| Formula | Space group | System | Functional | Result |
|---|---|---|---|---|
| VMnRuIr | #216 | - | DFT-r2SCAN | free-carrier plasma frequency 2.50 eV; RMS Fermi velocity 3.46 ×10⁵ m/s; bulk resistivity × electron mean free path 28.2 ×10⁻¹⁶ Ω m² |
| Li4CdSn2S7 | #9 | - | DFT-r2SCAN | average Li Bader charge 0.89 e; average Cd Bader charge 0.95 e; average Sn Bader charge 1.62 e; average S Bader charge -1.11 e |
| La6Sb2TeSe3 | C2/m | 121Sb Mössbauer spectrum | r2SCAN+rVV10 | Sb IS vs. InSb 1.20 mm/s; electric quadrupole interaction parameter eQV_zz for antimony 0.34 mm/s |
| LaSc2Ni9 | P63/mmc | - | DFT-r2SCAN | saturation magnetisation μ_0M_s 0.080 T; spin polarisation at the Fermi level -37 % |
| Y2PdGe6 | #38 | - | DFT-r2SCAN | E_f -0.53 eV/atom |
| Ni4In2N | I4/mmm | - | DFT-r2SCAN | absorption cross section per unit volume of a small sphere in water from 400 to 700 nm 16 μm²/μm³; absorption cross section per unit volume of a small sphere in water from 700 to 1350 nm 6.8 μm²/μm³ |
| Rb2Mn2US6 | C2/m | - | r2SCAN+rVV10 | average Rb Bader charge 0.82 e; average Mn Bader charge 1.33 e; average U Bader charge 2.17 e; average S Bader charge -1.08 e |
| Au6ZnGa2 | #12 | - | DFT-r2SCAN | 5d-projected electron count per Au site in the occupied bands 9.7; centroid of the occupied Au 5d PDOS (EF = 0) -4.65 eV; 3d-projected electron count per Zn site in the occupied bands 10; centroid of the occupied Zn 3d PDOS (EF = 0) -7.75 eV; 4s-projected electron count per Ga site in the occupied bands 1.4; centroid of the occupied Ga 4s PDOS (EF = 0) -6.48 eV |
| Li4HfTiO6 | C2 | - | r2SCAN shifted to the HSE06 gap | threshold energy for direct absorption of 1 per micrometer 5.31 eV; calculated absorption onset relative to the band gap 0.24 eV; threshold energy for direct absorption of 10 per micrometer 5.45 eV; direct-transition absorption coefficient α(589 nm) 0.00 per μm; theoretical maximum power conversion efficiency of a 0.5 μm thick solar cell from direct absorption 0.0 % |
| CaW2O6 | C2/m | - | r2SCAN+U | average Bader volume of Ca 12.5 Å^3; average Bader volume of W 10.0 Å^3; average Bader volume of O 14.5 Å^3 |
| AgSbF6 | #206 | - | DFT-r2SCAN | EFG tensor eigenvalue Vzz for F 16.4 ×10²¹ V/m²; asymmetry parameter of the electric field gradient at F 0.08 |
| L10 VIr | - | - | DFT-r2SCAN | EFG tensor eigenvalue Vzz for V 0.79 ×10²¹ V/m²; asymmetry parameter of the electric field gradient at V 0.31; size of the V NMR quadrupolar coupling CQ 0.993 MHz; highest ν_NQR(V) 0.211 MHz |
| MnAu6Ga | #12 | - | DFT-r2SCAN | manganese 3d density of states at the Fermi energy per eV per manganese atom 0.22; gold 5d density of states at the Fermi energy per eV per gold atom 0.084; gallium 4s density of states at the Fermi energy per eV per gallium atom 0.10; gallium 4p density of states at the Fermi energy per eV per gallium atom 0.44 |
| LaCoNi | Imma | - | DFT-r2SCAN | logarithmic derivative of the magnetic moment with respect to volume 1.47; bulk modulus 83.2 GPa |
| Ce2Rh6H | #225 | - | DFT-r2SCAN | density of electronic states at εF 0.78 per eV per atom |
| ScRhGe | #189 | - | DFT-r2SCAN | CIE L* 72; CIELAB a* 3; b* (CIELAB color) -4; C* 5 |